DFT results

## K2PmHoTe4 (space group P2/m, No. 10)
HSE06 results
remark: 4f levels left out
theoretical minimum direct band gap: 1.86 eV
theoretical band gap in the presence of spin-orbit coupling: 1.56 eV
theoretical min. direct gap (incl. SOC): 1.56 eV

## Na2PSeS2 (space group C2/m)
r2SCAN results
mh* along b: 0.78 m₀
hole eff. mass (5° from a): 3.0 m₀
m* of holes at 5° from the normal to (001): 12 m₀

## LiHfAu (space group P4/nmm)
r2SCAN results
minimum Li–Li interatomic distance: 2.73 angstrom
nearest-neighbour bond length d(Li–Au): 2.78 angstrom
nearest-neighbour bond length d(Hf–Au): 2.87 angstrom

## NaAgCdCl4 (space group Imma)
r²SCAN + spin-orbit coupling results
r2SCAN+SOC band gap: 2.92 eV

## C11H14ClN3O3S (space group P-1, No. 2)
r²SCAN+rVV10 results
energy separation ΔE to the next valence band: 0.44 eV

## C14H12CdN4O2S2 (space group P-1, No. 2)
r²SCAN+rVV10 results
theoretical VBM–CBM gap: 3.02 eV

## Fe2Si (space group Cmcm, No. 63)
r2SCAN results
unscreened plasma frequency: 5.45 eV
Fermi velocity vF (rms): 4.40 ×10⁵ m/s
resistivity–mean free path product (ρλ): 8.66 ×10⁻¹⁶ Ω m²
minimum plasma frequency: 5.27 eV
maximum plasma frequency: 5.56 eV
resistivity scaling figure of merit ρλ for the best axis: 8.36 ×10⁻¹⁶ Ω m²

## Hf2TiNi4Si4 (space group Immm, No. 71)
r2SCAN results
absorption cross section per unit volume of a small sphere in water from 400 to 700 nm: 14 μm²/μm³
absorption cross section per unit volume of a small sphere in water from 700 to 1350 nm: 4.6 μm²/μm³

## Na2BaCeBr8 (space group P2/m, No. 10)
r²SCAN+rVV10 results
avg. Bader vol. (Na): 10.1 Å³
avg. Bader vol. (Ba): 28.6 Å³
avg. Bader vol. (Ce): 18.8 Å³
avg. Bader vol. (Br): 43.1 Å³

## Mg3Pd4As (space group R-3m, No. 166)
r2SCAN results
ρλ product along the least favorable axis: 22.6 ×10⁻¹⁶ Ω m²

## MoCoIr2 (space group Amm2)
r2SCAN results
unscreened plasma frequency: 2.86 eV
Fermi velocity vF (rms): 2.67 ×10⁵ m/s
resistivity–mean free path product (ρλ): 18.4 ×10⁻¹⁶ Ω m²
minimum plasma frequency: 2.38 eV
maximum plasma frequency: 3.47 eV
resistivity scaling figure of merit ρλ for the best axis: 13.0 ×10⁻¹⁶ Ω m²

## La2ScZrP4 (space group P2/m, No. 10)
r2SCAN results
real dielectric function ε1(633 nm): 11
ε2 at 633 nm: 10

## Ca2InSbP (space group P21/m, No. 11)
r²SCAN+rVV10 results
interband part of Im ε(ω) at a photon energy of 0.5 eV: 16
interband part of Im ε(ω) at a photon energy of 0.75 eV: 19
interband part of Im ε(ω) at a photon energy of 1 eV: 19
interband part of Im ε(ω) at a photon energy of 1.25 eV: 14
interband part of Im ε(ω) at a photon energy of 1.5 eV: 11
interband part of Im ε(ω) at a photon energy of 2 eV: 7.5

## C7H6BNO3 (space group P21/c, No. 14)
HSE06 results
theoretical minimum direct band gap: 4.47 eV
theoretical band gap in the presence of spin-orbit coupling: 4.45 eV

## Y2CdGe2 (space group P4/mbm)
r2SCAN results
avg. Bader vol. (Y): 16.7 Å³
avg. Bader vol. (Cd): 26.1 Å³
avg. Bader vol. (Ge): 26.1 Å³

## SrAuScS3 (space group Pnma, No. 62)
r²SCAN shifted to the HSE06 gap results
long-wavelength refractive index: 2.72
clamped-ion dielectric permittivity ε(∞): 7.42
RI at 589 nm: 2.96
double refraction at long wavelengths: 0.050
double refraction for 589 nm light: 0.043
direct optical absorption onset E_onset at 1 μm⁻¹: 0.88 eV